Calculated properties

Formula, System, Theory, Remark, 1σ scatter in ΔEB(In 3d) over 4 sites where the atom is In [eV]
amorphous In-Ga-Zn oxide (In:Ga:Zn = 3:1:1), nearest metal to an H on metal at an O vacancy holding two H (charge +2), r²SCAN ΔSCF, not checked against measurements; a learned potential made the glass, 0.24